Simulation summary

formula	space group	case	theory	remark	result
(101)-oriented alpha-cristobalite SiO₂ with 4.9 Q3 Si-OH surface sites per nm²	-	band of the O-H stretch of OH bonded to Si (one mode per cell) at the reacting site after the step O-HfBr3* + NH3 → O-HfBr2(NH2)* + HBr (earlier: HfBr4 binds at O-H and loses Br as HBr), 1.6 nm² per periodic cell	HSE06-D3(BJ)	such values missed their lab check in r2SCAN+rVV10; the product may have lower forms	harmonic frequency 3883 cm^-1
β-Si₃N₄(0001) with 6.0 NH₂/nm² and 6.0 NH/nm²	-	band of the scissor of NH2 bonded to Si (one mode per cell) at the reacting site after the step N-HfCl2(NH2)* + NH3 → N-HfCl(NH2)2* + HCl (earlier: HfCl4 binds at N-H and loses Cl as HCl, then NH3 replaces the grafted group's Cl with NH2, releasing HCl), 1.5 nm² per periodic cell	r²SCAN+rVV10	such values missed their lab check in r2SCAN+rVV10; the product may have lower forms	harmonic frequency 1601 cm^-1; harmonic vibrational frequency upon H-to-D isotopic substitution 1186 cm^-1
wurtzite GaN	P63mc	Ca on Ga's site next to S on N's site, charge 0, C3v symmetry, local vibrational mode: the 2nd highest of 2, mainly a stretch of Ga-S, degenerate, in a phonon gap	PBEsol at r²SCAN's lattice	its lab check passed, but had no case like this	harmonic vibrational frequency 399 cm^-1
amorphous InGaZnO₄ surface model (OH coverage = 6.9 nm⁻²)	-	band of the Hf-O stretch of O bonded to Hf and two Zn (mixed with the symmetric Zn-O stretch of O bonded to Hf and two Zn; one mode per cell) at the reacting site before the step O-H* + O-HfCl3* → (O)2HfCl2* + HCl (earlier: HfCl4 binds at O-H and loses Cl as HCl), 1.2 nm² per periodic cell	r²SCAN+rVV10	such values missed their lab check in r2SCAN+rVV10; one small patch, and a learned potential made the glass	harmonic frequency 722 cm^-1; harmonic vibrational frequency upon H-to-D isotopic substitution 724 cm^-1